DFT results

(100) IrPdSi$_{2}$ surface in Pmn2$_{1}$, orthorhombic, 5.3 Å slab / GGA-PBEsol / E$_{vac}$ − E$_{F}$: 4.88 eV